orthorhombic Sr2BaNa3AsSb2 (space group Amm2, No. 38) was studied in DFT-HSE06, where its energy relative to the composition-weighted average of Na3Ba3AsSb2 and Na3Sr3AsSb2 in their P-62m forms equals 1.763 meV per atom.